DFT results

The band of the rock of CH3 bonded to Si (the highest in wavenumber of 3 such; 3 modes per cell) at the reacting site before the step O-SiMe3* + SiH2Cl2 → O-SiH2Cl* + SiMe3Cl (earlier: SiMe3(NMe2) binds at O-H and loses NMe2 as HNMe2) on hydroxylated α-cristobalite SiO2(101) (single silanols, 4.9 OH/nm²) (supercell cross-section 1.6 nm²) was studied in r2SCAN+rVV10, where its assigned motion's contribution to the vibrational band equals 71 %.